Relaxed structures from a DFT study of an adatom of F on free-standing monolayer WSe2 (2H) under 4% biaxial tension

They can include metastable forms and reference structures, such as a clean host or a free molecule. Learned potentials proposed many of the starting structures, and made any amorphous part.

A slab (FSe72W36, charge +2, net moment 1 μB), relaxed in r2SCAN+rVV10:
109
Lattice="20.5869 0 0 -10.2934 17.8287 0 0 0 19" pbc="T T F"
Se 0.022 2.015 7.142
Se 17.136 2.014 7.143
Se 6.846 13.833 7.142
Se 10.312 13.834 7.142
Se -8.538 16.841 7.142
Se 5.109 16.841 7.143
Se 3.441 1.987 7.166
Se 6.866 1.984 7.158
Se 10.291 1.984 7.158
Se 13.716 1.987 7.166
Se -1.715 4.953 7.169
Se 1.724 4.965 7.156
Se 5.152 4.954 7.158
Se 8.578 4.953 7.16
Se 12.005 4.954 7.157
Se 15.433 4.965 7.156
Se -3.431 7.925 7.159
Se 0.002 7.925 7.16
Se 3.433 7.924 7.161
Se 6.864 7.92 7.157
Se 10.293 7.92 7.157
Se 13.724 7.924 7.16
Se -5.146 10.895 7.159
Se -1.715 10.896 7.163
Se 1.716 10.895 7.16
Se 5.141 10.883 7.156
Se 8.579 10.885 7.166
Se 12.016 10.883 7.155
Se -6.862 13.868 7.169
Se -3.429 13.868 7.16
Se 0 13.868 7.16
Se 3.432 13.868 7.169
Se -5.132 16.84 7.156
Se -1.715 16.84 7.161
Se 1.702 16.84 7.156
Se 8.579 16.839 7.261
W 6.866 0.006 8.781
W 10.291 0.006 8.781
W 0.126 0.073 8.777
W 17.032 0.073 8.778
W 1.721 2.994 8.781
W 5.158 2.978 8.781
W 8.579 2.972 8.78
W 11.999 2.978 8.78
W 15.437 2.994 8.781
W 18.872 2.96 8.782
W 0.01 5.948 8.781
W 3.438 5.944 8.781
W 6.863 5.943 8.78
W 10.294 5.943 8.779
W 13.719 5.944 8.78
W 17.147 5.948 8.781
W -5.146 8.915 8.78
W -1.715 8.912 8.78
W 1.716 8.915 8.781
W 5.15 8.91 8.78
W 8.579 8.903 8.78
W 12.007 8.91 8.78
W -3.433 11.888 8.78
W 0.003 11.888 8.781
W 3.433 11.877 8.781
W 6.846 11.872 8.781
W 10.311 11.872 8.781
W 13.724 11.877 8.781
W 8.579 14.715 8.778
W -5.138 14.864 8.781
W -1.715 14.857 8.781
W 1.708 14.864 8.781
W 5.159 14.864 8.781
W 11.999 14.865 8.782
W -6.841 17.822 8.782
W 3.411 17.822 8.782
Se 8.58 16.84 10.09
Se 0.023 2.018 10.418
Se 3.444 1.989 10.397
Se 6.867 1.985 10.403
Se 10.29 1.985 10.403
Se 13.714 1.988 10.397
Se 17.135 2.018 10.417
Se -1.715 4.953 10.394
Se 1.725 4.967 10.406
Se 5.152 4.955 10.403
Se 8.579 4.953 10.399
Se 12.005 4.955 10.402
Se 15.432 4.967 10.406
Se -3.431 7.925 10.402
Se 0.001 7.925 10.402
Se 3.433 7.924 10.4
Se 6.864 7.919 10.403
Se 10.293 7.919 10.402
Se 13.724 7.924 10.399
Se -5.146 10.895 10.402
Se -1.715 10.896 10.398
Se 1.716 10.895 10.402
Se 5.14 10.882 10.406
Se 8.579 10.882 10.397
Se 12.017 10.882 10.405
Se 6.843 13.83 10.417
Se 10.315 13.83 10.417
Se -6.862 13.868 10.394
Se -3.43 13.867 10.402
Se 0 13.867 10.402
Se 3.432 13.868 10.394
Se -8.535 16.84 10.418
Se -5.13 16.839 10.406
Se -1.715 16.84 10.4
Se 1.7 16.839 10.406
Se 5.106 16.84 10.417
F 8.583 16.843 11.858

A slab (FSe72W36, charge +1), relaxed in r2SCAN+rVV10:
109
Lattice="20.5869 0 0 -10.2934 17.8287 0 0 0 19" pbc="T T F"
Se 0.021 2.014 7.138
Se 6.867 1.984 7.15
Se 17.136 2.014 7.139
Se 1.724 4.966 7.149
Se 5.152 4.955 7.15
Se 12.005 4.954 7.15
Se 15.433 4.965 7.149
Se 12.017 10.882 7.15
Se 6.844 13.833 7.141
Se 10.312 13.833 7.14
Se -8.539 16.839 7.139
Se -5.131 16.839 7.149
Se 5.109 16.839 7.141
Se 3.442 1.987 7.16
Se 10.29 1.984 7.151
Se 13.715 1.987 7.161
Se -1.715 4.954 7.162
Se 8.579 4.953 7.153
Se -3.431 7.926 7.15
Se 0.001 7.927 7.151
Se 3.433 7.924 7.154
Se 6.864 7.92 7.151
Se 10.293 7.919 7.15
Se 13.725 7.924 7.153
Se -5.144 10.894 7.15
Se -1.714 10.896 7.154
Se 1.715 10.895 7.152
Se 5.14 10.882 7.151
Se 8.578 10.884 7.162
Se -6.86 13.866 7.162
Se -3.428 13.866 7.151
Se -0.001 13.866 7.152
Se 3.43 13.866 7.165
Se -1.714 16.839 7.154
Se 1.701 16.838 7.151
Se 8.578 16.838 7.252
W 6.867 0.005 8.774
W 10.29 0.005 8.775
W 0.123 0.071 8.775
W 17.035 0.071 8.776
W 1.721 2.994 8.775
W 5.159 2.978 8.774
W 8.579 2.972 8.774
W 11.998 2.978 8.775
W 15.437 2.994 8.776
W 18.872 2.962 8.777
W 0.01 5.95 8.774
W 3.438 5.944 8.774
W 6.863 5.943 8.774
W 10.294 5.943 8.774
W 13.719 5.944 8.774
W 17.148 5.95 8.774
W -5.145 8.915 8.774
W -1.715 8.913 8.774
W 1.715 8.915 8.775
W 5.15 8.909 8.775
W 8.579 8.901 8.776
W 12.008 8.909 8.774
W -3.432 11.887 8.774
W 0.002 11.887 8.775
W 3.431 11.875 8.777
W 6.845 11.871 8.778
W 10.312 11.871 8.777
W 13.726 11.875 8.775
W 8.579 14.717 8.776
W -5.136 14.862 8.775
W -1.715 14.856 8.775
W 1.706 14.862 8.777
W 5.156 14.863 8.779
W 12.001 14.863 8.777
W -6.84 17.822 8.776
W 3.41 17.821 8.778
Se 8.579 16.839 10.086
Se 0.023 2.02 10.412
Se 3.445 1.989 10.391
Se 6.868 1.984 10.398
Se 10.289 1.984 10.399
Se 13.712 1.989 10.393
Se 17.135 2.02 10.413
Se -1.715 4.957 10.388
Se 1.725 4.969 10.4
Se 5.152 4.955 10.398
Se 8.579 4.953 10.395
Se 12.005 4.956 10.398
Se 15.432 4.969 10.401
Se -3.431 7.927 10.397
Se 0 7.927 10.397
Se 3.432 7.923 10.396
Se 6.863 7.918 10.399
Se 10.294 7.918 10.399
Se 13.725 7.924 10.395
Se -5.143 10.894 10.397
Se -1.715 10.895 10.394
Se 1.713 10.894 10.399
Se 5.138 10.88 10.403
Se 8.579 10.88 10.393
Se 12.02 10.88 10.401
Se 6.842 13.829 10.414
Se 10.317 13.829 10.413
Se -6.858 13.865 10.389
Se -3.428 13.865 10.398
Se -0.003 13.865 10.399
Se 3.428 13.865 10.391
Se -8.532 16.839 10.412
Se -5.128 16.838 10.4
Se -1.715 16.839 10.396
Se 1.698 16.838 10.403
Se 5.104 16.839 10.414
F 8.576 16.837 11.862

A slab (FSe72W36, net moment 1 μB), relaxed in r2SCAN+rVV10:
109
Lattice="20.5869 0 0 -10.2934 17.8287 0 0 0 19" pbc="T T F"
Se 0.002 1.98 7.039
Se 3.429 1.982 7.033
Se 6.861 1.981 7.028
Se 10.291 1.981 7.027
Se 13.722 1.982 7.028
Se 17.153 1.991 7.025
Se -1.713 4.95 7.037
Se 1.716 4.952 7.035
Se 5.146 4.953 7.031
Se 8.576 4.953 7.029
Se 12.007 4.954 7.027
Se 15.44 4.957 7.028
Se -3.428 7.923 7.03
Se 0.002 7.923 7.033
Se 3.432 7.923 7.035
Se 6.861 7.924 7.031
Se 10.292 7.925 7.028
Se 13.726 7.925 7.028
Se -5.143 10.894 7.029
Se -1.713 10.893 7.032
Se 1.717 10.893 7.033
Se 5.147 10.895 7.036
Se 8.576 10.897 7.033
Se 12.015 10.893 7.027
Se -6.86 13.866 7.031
Se -3.428 13.864 7.029
Se 0.002 13.864 7.031
Se 3.434 13.865 7.037
Se 6.864 13.865 7.039
Se 10.299 13.865 7.028
Se -8.574 16.834 7.028
Se -5.142 16.834 7.027
Se -1.716 16.836 7.028
Se 1.711 16.836 7.028
Se 5.137 16.835 7.025
Se 8.579 16.838 7.051
W 6.863 -0.001 8.648
W 10.291 0 8.648
W 13.717 -0.001 8.648
W 17.127 0.017 8.642
W 8.577 2.971 8.648
W 12.006 2.973 8.647
W 15.437 2.978 8.648
W 10.293 5.944 8.648
W 13.723 5.945 8.648
W -5.145 8.914 8.65
W 12.01 8.914 8.648
W -6.859 11.883 8.65
W 10.301 11.883 8.648
W -5.142 14.855 8.649
W -1.715 14.855 8.65
W -6.856 17.823 8.648
W -1.714 2.969 8.659
W 1.714 2.972 8.657
W 5.147 2.971 8.651
W -3.432 5.944 8.652
W 0.002 5.944 8.656
W 3.432 5.942 8.655
W 6.862 5.943 8.651
W -1.714 8.913 8.653
W 1.716 8.914 8.655
W 5.148 8.913 8.655
W 8.578 8.914 8.651
W -3.429 11.884 8.651
W 0.002 11.885 8.653
W 3.431 11.883 8.656
W 6.86 11.887 8.658
W 8.591 14.839 8.664
W -8.576 14.856 8.653
W 1.714 14.857 8.652
W 5.149 14.857 8.659
W -10.271 17.826 8.664
Se 8.622 16.812 10.245
Se 0.002 1.985 10.284
Se 3.434 1.976 10.272
Se 6.863 1.98 10.27
Se 10.292 1.981 10.269
Se 13.72 1.983 10.267
Se 17.147 1.99 10.271
Se -1.716 4.954 10.275
Se 1.717 4.954 10.277
Se 5.148 4.951 10.273
Se 8.578 4.952 10.27
Se 12.007 4.953 10.269
Se 15.437 4.957 10.271
Se -3.431 7.924 10.273
Se 0 7.924 10.276
Se 3.432 7.923 10.276
Se 6.864 7.923 10.274
Se 10.295 7.924 10.27
Se 13.724 7.924 10.269
Se -5.144 10.894 10.271
Se -1.715 10.895 10.273
Se 1.715 10.894 10.276
Se 5.146 10.893 10.278
Se 8.583 10.895 10.272
Se 12.014 10.892 10.27
Se 10.306 13.849 10.278
Se -6.858 13.864 10.271
Se -3.429 13.865 10.271
Se -0.001 13.866 10.273
Se 3.429 13.866 10.275
Se 6.86 13.863 10.284
Se -8.556 16.835 10.278
Se -5.142 16.835 10.27
Se -1.716 16.838 10.269
Se 1.71 16.839 10.271
Se 5.135 16.841 10.271
F 9.49 16.314 11.975

A slab (FSe72W36, net moment 1 μB), relaxed in r2SCAN+rVV10:
109
Lattice="20.5869 0 0 -10.2934 17.8287 0 0 0 19" pbc="T T F"
Se 0 1.99 7.031
Se 3.43 1.994 7.026
Se 6.862 1.986 7.027
Se 10.294 1.986 7.028
Se 13.725 1.986 7.028
Se 17.157 1.993 7.027
Se -1.715 4.963 7.028
Se 1.715 4.963 7.028
Se 5.145 4.96 7.027
Se 8.577 4.957 7.026
Se 12.01 4.957 7.026
Se 15.442 4.96 7.027
Se -3.43 7.934 7.03
Se 0 7.935 7.031
Se 3.43 7.934 7.03
Se 6.858 7.928 7.028
Se 10.293 7.928 7.028
Se 13.729 7.928 7.028
Se -5.148 10.906 7.037
Se -1.715 10.905 7.033
Se 1.716 10.905 7.033
Se 5.147 10.906 7.037
Se 8.57 10.895 7.026
Se 12.016 10.896 7.026
Se -6.862 13.876 7.039
Se -3.431 13.874 7.035
Se 0 13.875 7.034
Se 3.432 13.874 7.035
Se 6.862 13.875 7.04
Se -5.148 16.843 7.033
Se -1.715 16.844 7.031
Se 1.716 16.844 7.031
Se 5.148 16.842 7.034
Se -8.578 16.851 7.028
Se 8.579 16.85 7.029
Se 10.293 13.875 7.054
W 3.429 0.016 8.648
W 17.158 0.015 8.649
W -1.716 2.983 8.649
W 1.717 2.983 8.649
W 5.147 2.98 8.647
W 8.578 2.977 8.648
W 12.01 2.977 8.648
W 15.44 2.979 8.648
W 6.862 5.948 8.648
W 10.294 5.946 8.647
W 13.725 5.948 8.648
W -3.43 5.951 8.649
W 0 5.952 8.65
W 3.431 5.952 8.649
W 8.573 8.915 8.649
W 12.014 8.915 8.648
W 10.293 11.858 8.644
W 0.001 0.009 8.653
W 6.863 0.007 8.65
W 10.294 0.006 8.651
W 13.725 0.007 8.651
W -5.147 8.92 8.652
W -1.716 8.923 8.652
W 1.716 8.923 8.652
W 5.146 8.92 8.652
W -6.864 11.895 8.659
W -3.429 11.894 8.655
W 0 11.894 8.655
W 3.429 11.894 8.656
W 6.864 11.894 8.66
W -8.567 14.886 8.665
W -5.147 14.862 8.657
W -1.716 14.865 8.654
W 1.716 14.865 8.654
W 5.147 14.862 8.658
W 8.567 14.885 8.665
Se 10.294 13.924 10.243
Se 0.001 1.993 10.27
Se 3.432 1.995 10.27
Se 6.862 1.989 10.269
Se 10.294 1.989 10.269
Se 13.725 1.989 10.27
Se 17.156 1.994 10.27
Se -1.715 4.962 10.271
Se 1.716 4.962 10.27
Se 5.146 4.959 10.269
Se 8.578 4.957 10.268
Se 12.009 4.957 10.268
Se 15.441 4.959 10.269
Se -3.431 7.931 10.272
Se 0 7.932 10.272
Se 3.431 7.93 10.272
Se 6.86 7.925 10.271
Se 10.294 7.925 10.267
Se 13.727 7.925 10.271
Se -5.145 10.9 10.274
Se -1.715 10.902 10.275
Se 1.715 10.902 10.276
Se 5.145 10.9 10.275
Se 8.573 10.889 10.273
Se 12.013 10.889 10.272
Se -6.858 13.874 10.284
Se -3.429 13.875 10.277
Se 0 13.875 10.275
Se 3.429 13.874 10.278
Se 6.857 13.873 10.285
Se -1.716 16.848 10.273
Se 1.716 16.847 10.273
Se 5.149 16.85 10.273
Se -8.569 16.865 10.279
Se -5.149 16.851 10.271
Se 8.571 16.865 10.278
F 10.294 14.926 11.974

A slab (FSe72W36, net moment 1 μB), relaxed in r2SCAN+rVV10:
109
Lattice="20.5869 0 0 -10.2934 17.8287 0 0 0 19" pbc="T T F"
Se 0.019 2.019 7.146
Se 17.133 2.029 7.149
Se -8.535 16.835 7.146
Se 3.44 1.986 7.175
Se 6.866 1.984 7.164
Se 10.289 1.984 7.165
Se 13.715 1.993 7.174
Se -1.714 4.96 7.176
Se 1.723 4.968 7.162
Se 5.151 4.954 7.164
Se 8.578 4.952 7.167
Se 12.005 4.956 7.166
Se 15.432 4.974 7.161
Se -3.429 7.929 7.165
Se 0.001 7.929 7.164
Se 3.431 7.923 7.167
Se 6.862 7.918 7.165
Se 10.295 7.918 7.166
Se 13.728 7.925 7.165
Se -5.141 10.894 7.165
Se -1.714 10.896 7.167
Se 1.712 10.893 7.167
Se 5.139 10.881 7.169
Se 8.583 10.88 7.173
Se 12.024 10.876 7.162
Se 6.838 13.83 7.16
Se 10.325 13.823 7.151
Se -6.854 13.864 7.176
Se -3.426 13.865 7.164
Se -0.004 13.864 7.167
Se 3.421 13.861 7.174
Se -5.129 16.837 7.163
Se -1.716 16.839 7.168
Se 1.7 16.839 7.169
Se 5.103 16.835 7.158
Se 8.574 16.837 7.284
W 6.866 0.005 8.786
W 10.286 0.005 8.787
W 13.703 0.001 8.789
W 0.139 0.081 8.783
W 17.018 0.098 8.786
W -1.713 2.966 8.787
W 1.716 2.996 8.786
W 5.157 2.977 8.786
W 8.577 2.972 8.786
W 11.998 2.978 8.787
W 15.434 3.008 8.787
W 3.437 5.944 8.786
W 6.862 5.942 8.786
W 10.292 5.942 8.786
W 0.01 5.954 8.786
W 13.721 5.95 8.786
W 17.146 5.954 8.786
W -5.143 8.916 8.786
W -1.714 8.915 8.786
W 1.714 8.914 8.787
W 5.146 8.905 8.787
W 8.578 8.901 8.787
W 12.015 8.907 8.786
W -3.429 11.887 8.786
W -0.002 11.885 8.787
W 3.424 11.877 8.788
W 6.852 11.865 8.789
W 10.321 11.86 8.787
W 13.73 11.872 8.786
W 8.594 14.692 8.785
W -8.578 14.862 8.787
W -5.132 14.859 8.786
W -1.717 14.855 8.787
W 1.704 14.855 8.789
W 5.135 14.853 8.79
W -6.842 17.818 8.786
Se 8.573 16.837 10.068
Se 0.021 2.022 10.423
Se 3.441 1.987 10.398
Se 6.865 1.984 10.408
Se 10.288 1.984 10.409
Se 13.714 1.995 10.402
Se 17.132 2.034 10.422
Se -1.714 4.96 10.397
Se 1.723 4.969 10.41
Se 5.151 4.954 10.408
Se 8.578 4.952 10.406
Se 12.005 4.957 10.407
Se 15.432 4.976 10.412
Se -3.429 7.929 10.408
Se 0 7.928 10.409
Se 3.431 7.922 10.406
Se 6.862 7.917 10.408
Se 10.296 7.918 10.407
Se 13.728 7.925 10.407
Se -5.141 10.894 10.407
Se -1.715 10.895 10.406
Se 1.711 10.892 10.408
Se 5.138 10.879 10.408
Se 8.584 10.878 10.402
Se 12.025 10.876 10.412
Se 6.837 13.827 10.416
Se 10.328 13.82 10.42
Se -6.853 13.864 10.397
Se -3.427 13.864 10.409
Se -0.005 13.864 10.409
Se 3.42 13.86 10.405
Se -8.533 16.835 10.423
Se -5.129 16.836 10.409
Se -1.717 16.839 10.406
Se 1.698 16.838 10.408
Se 5.1 16.836 10.418
F 8.589 16.849 11.854

A slab (FSe72W36, charge +1), relaxed in HSE06:
109
Lattice="20.5122 0 0 -10.2561 17.7641 0 0 0 19" pbc="T T F"
Se 0.022 2.006 7.146
Se 17.071 2.005 7.146
Se 6.82 13.781 7.147
Se 10.273 13.781 7.146
Se -8.508 16.78 7.146
Se 5.089 16.78 7.147
Se 3.429 1.98 7.167
Se 6.842 1.976 7.155
Se 10.252 1.976 7.156
Se 13.664 1.979 7.167
Se -1.709 4.934 7.169
Se 1.717 4.949 7.154
Se 5.133 4.936 7.156
Se 8.547 4.934 7.159
Se 11.961 4.936 7.156
Se 15.376 4.949 7.154
Se -3.419 7.897 7.156
Se 0 7.897 7.156
Se 3.419 7.895 7.159
Se 6.838 7.89 7.156
Se 10.256 7.89 7.156
Se 13.675 7.895 7.159
Se 5.119 10.841 7.155
Se 8.547 10.843 7.168
Se 11.974 10.841 7.154
Se -5.126 10.854 7.156
Se -1.709 10.856 7.16
Se 1.708 10.854 7.157
Se -6.838 13.816 7.169
Se -3.417 13.815 7.156
Se -0.002 13.815 7.157
Se 3.419 13.816 7.17
Se -5.111 16.776 7.154
Se -1.709 16.777 7.159
Se 1.693 16.776 7.155
Se 8.547 16.777 7.272
W 6.841 0.004 8.776
W 10.252 0.004 8.777
W 0.123 0.071 8.782
W 16.97 0.071 8.782
W 18.803 2.947 8.78
W 1.713 2.985 8.778
W 5.14 2.967 8.777
W 8.547 2.96 8.776
W 11.953 2.967 8.777
W 15.38 2.985 8.779
W 0.009 5.928 8.777
W 3.424 5.922 8.776
W 6.837 5.921 8.776
W 10.257 5.921 8.776
W 13.669 5.922 8.776
W 17.084 5.928 8.777
W -5.126 8.883 8.776
W -1.709 8.879 8.776
W 1.707 8.883 8.776
W 5.13 8.876 8.777
W 8.547 8.868 8.777
W 11.964 8.876 8.776
W -3.421 11.843 8.776
W 0.002 11.843 8.776
W 3.417 11.831 8.778
W 6.817 11.827 8.779
W 10.276 11.827 8.779
W 13.676 11.831 8.777
W 8.547 14.661 8.782
W -5.117 14.808 8.777
W -1.709 14.8 8.776
W 1.699 14.808 8.778
W 5.139 14.81 8.781
W 11.954 14.81 8.78
W -6.814 17.754 8.778
W 3.395 17.754 8.779
Se 8.547 16.777 10.098
Se 0.026 2.016 10.413
Se 3.432 1.981 10.389
Se 6.842 1.976 10.397
Se 10.251 1.976 10.397
Se 13.661 1.982 10.39
Se 17.068 2.016 10.413
Se -1.709 4.937 10.387
Se 5.133 4.937 10.397
Se 8.547 4.934 10.394
Se 11.961 4.937 10.397
Se 1.718 4.952 10.4
Se 15.375 4.952 10.4
Se -3.419 7.898 10.396
Se 0 7.898 10.397
Se 3.418 7.895 10.394
Se 6.837 7.889 10.397
Se 10.256 7.889 10.397
Se 13.675 7.895 10.393
Se 5.117 10.839 10.401
Se 8.547 10.84 10.39
Se 11.977 10.839 10.4
Se -5.125 10.854 10.396
Se -1.71 10.855 10.392
Se 1.706 10.854 10.397
Se -6.835 13.815 10.387
Se -3.416 13.814 10.396
Se -0.003 13.814 10.397
Se 3.416 13.815 10.388
Se 6.813 13.772 10.414
Se 10.28 13.772 10.413
Se -8.497 16.778 10.413
Se -5.108 16.776 10.4
Se -1.71 16.777 10.394
Se 1.689 16.776 10.401
Se 5.078 16.778 10.414
F 8.547 16.777 11.854

A slab (FSe72W36, net moment 1 μB), relaxed in HSE06:
109
Lattice="20.5122 0 0 -10.2561 17.7641 0 0 0 19" pbc="T T F"
Se 0.004 1.972 7.03
Se 3.418 1.974 7.025
Se 6.837 1.974 7.019
Se 10.255 1.973 7.017
Se 13.674 1.975 7.019
Se 17.092 1.984 7.016
Se -1.706 4.931 7.027
Se 1.711 4.934 7.025
Se 5.128 4.934 7.021
Se 8.546 4.935 7.019
Se 11.965 4.936 7.017
Se 15.384 4.94 7.018
Se -3.415 7.895 7.02
Se 0.003 7.894 7.023
Se 3.42 7.894 7.024
Se 6.837 7.895 7.021
Se 10.256 7.895 7.019
Se 13.677 7.896 7.018
Se -5.124 10.855 7.019
Se -1.706 10.854 7.022
Se 1.712 10.854 7.023
Se 5.129 10.855 7.025
Se 8.546 10.856 7.025
Se 11.971 10.853 7.018
Se -6.836 13.816 7.023
Se -3.416 13.814 7.019
Se 0.002 13.814 7.02
Se 3.423 13.816 7.028
Se 6.841 13.813 7.03
Se 10.262 13.813 7.022
Se -8.541 16.774 7.022
Se -5.123 16.774 7.019
Se -1.709 16.775 7.019
Se 1.705 16.775 7.018
Se 5.119 16.774 7.017
Se 8.549 16.775 7.054
W 6.84 -0.001 8.635
W 10.255 0 8.635
W 17.062 0.019 8.632
W -1.708 2.957 8.646
W 1.709 2.962 8.645
W 5.13 2.961 8.638
W 8.547 2.96 8.635
W 11.963 2.962 8.634
W 15.383 2.969 8.635
W -3.419 5.923 8.638
W 0.003 5.922 8.642
W 3.421 5.92 8.641
W 6.838 5.921 8.638
W 10.257 5.921 8.635
W 13.674 5.923 8.635
W -5.125 8.882 8.636
W -1.707 8.88 8.639
W 1.71 8.881 8.641
W 5.13 8.881 8.641
W 8.547 8.879 8.638
W 11.967 8.881 8.635
W -6.834 11.839 8.637
W -3.416 11.842 8.637
W 0.003 11.842 8.639
W 3.42 11.84 8.642
W 6.836 11.842 8.645
W 10.265 11.839 8.637
W -8.545 14.802 8.642
W -5.123 14.801 8.637
W -1.707 14.801 8.637
W 1.708 14.804 8.639
W 5.132 14.804 8.646
W -6.83 17.758 8.637
W 3.411 17.762 8.635
W 0.028 0.002 8.655
W 8.56 14.777 8.656
Se 13.671 1.977 10.25
Se 8.587 16.755 10.228
Se 0.005 1.981 10.268
Se 3.423 1.971 10.256
Se 6.84 1.973 10.253
Se 10.256 1.974 10.252
Se 17.085 1.985 10.257
Se -1.71 4.936 10.257
Se 1.712 4.937 10.26
Se 5.131 4.933 10.256
Se 8.548 4.933 10.253
Se 11.965 4.935 10.252
Se 15.381 4.94 10.254
Se -3.418 7.895 10.256
Se 0.001 7.895 10.258
Se 3.42 7.894 10.258
Se 6.84 7.893 10.257
Se 10.258 7.894 10.253
Se 13.676 7.895 10.253
Se -5.125 10.854 10.255
Se -1.708 10.855 10.255
Se 1.709 10.855 10.258
Se 5.127 10.852 10.26
Se 8.552 10.853 10.256
Se 11.971 10.851 10.255
Se -6.832 13.813 10.255
Se -3.415 13.815 10.255
Se 0.001 13.816 10.256
Se 3.417 13.816 10.257
Se 6.833 13.808 10.269
Se 10.272 13.796 10.266
Se -8.522 16.774 10.265
Se -5.121 16.774 10.254
Se -1.708 16.776 10.253
Se 1.704 16.778 10.254
Se 5.114 16.78 10.257
F 9.377 16.31 11.984

A slab (FSe72W36, charge -1), relaxed in r2SCAN+rVV10:
109
Lattice="20.5869 0 0 -10.2934 17.8287 0 0 0 19" pbc="T T F"
Se 0 1.975 7.075
Se 3.424 1.984 7.066
Se 6.859 1.979 7.069
Se 10.293 1.979 7.071
Se 13.728 1.979 7.069
Se 17.163 1.984 7.066
Se -1.712 4.952 7.075
Se 1.713 4.952 7.075
Se 5.143 4.954 7.072
Se 8.576 4.953 7.071
Se 12.011 4.953 7.07
Se 15.444 4.954 7.071
Se -3.429 7.925 7.075
Se 0 7.924 7.077
Se 3.43 7.925 7.076
Se 6.86 7.926 7.072
Se 10.293 7.928 7.069
Se 13.728 7.926 7.071
Se -5.145 10.898 7.075
Se -1.715 10.895 7.077
Se 1.716 10.895 7.077
Se 5.146 10.898 7.075
Se 8.571 10.9 7.066
Se 12.016 10.9 7.065
Se -6.867 13.869 7.075
Se -3.433 13.864 7.075
Se 0 13.864 7.076
Se 3.433 13.864 7.075
Se 6.867 13.869 7.076
Se 10.294 13.877 7.065
Se -8.587 16.832 7.066
Se -5.148 16.83 7.066
Se -1.716 16.834 7.071
Se 1.716 16.834 7.071
Se 5.148 16.83 7.066
Se 8.587 16.832 7.066
W -1.712 2.97 8.693
W 1.712 2.97 8.693
W 5.142 2.97 8.687
W 8.576 2.97 8.688
W 12.011 2.97 8.688
W 15.445 2.97 8.687
W -3.429 5.943 8.693
W 0 5.943 8.696
W 3.429 5.943 8.694
W 6.86 5.944 8.691
W 10.293 5.945 8.688
W 13.727 5.944 8.69
W -5.145 8.916 8.693
W -1.715 8.915 8.697
W 1.715 8.915 8.697
W 5.146 8.916 8.694
W 8.577 8.919 8.687
W 12.01 8.919 8.687
W -6.862 11.889 8.693
W -3.43 11.885 8.696
W 0 11.885 8.697
W 3.431 11.885 8.696
W 6.862 11.889 8.693
W 10.294 11.897 8.673
W -5.15 14.855 8.693
W -1.717 14.855 8.694
W 1.717 14.855 8.694
W 5.15 14.855 8.693
W 8.59 14.863 8.699
W 11.997 14.862 8.699
W -6.872 17.823 8.675
W -3.435 17.825 8.687
W 0 17.826 8.691
W 3.435 17.825 8.687
W 6.872 17.823 8.675
W 10.293 17.816 8.699
Se 0 1.971 10.315
Se 3.425 1.967 10.306
Se 6.858 1.978 10.306
Se 10.293 1.98 10.308
Se 13.729 1.978 10.306
Se 17.162 1.967 10.306
Se -1.715 4.949 10.314
Se 1.715 4.949 10.314
Se 5.145 4.949 10.311
Se 15.442 4.949 10.31
Se 8.578 4.953 10.308
Se 12.01 4.953 10.308
Se -3.432 7.923 10.314
Se 0 7.923 10.317
Se 3.432 7.923 10.315
Se 6.865 7.927 10.311
Se 10.294 7.929 10.306
Se 13.722 7.927 10.31
Se -5.149 10.897 10.314
Se -1.716 10.895 10.317
Se 1.716 10.895 10.317
Se 5.15 10.897 10.315
Se 8.588 10.908 10.306
Se 12 10.908 10.305
Se -6.871 13.871 10.316
Se -3.435 13.868 10.314
Se 0 13.868 10.315
Se 3.435 13.868 10.315
Se 6.872 13.872 10.316
Se 10.294 13.887 10.333
Se -8.594 16.828 10.331
Se -5.162 16.839 10.306
Se -1.72 16.838 10.311
Se 1.72 16.839 10.311
Se 5.162 16.84 10.306
Se 8.594 16.828 10.332
F 10.289 15.831 11.935
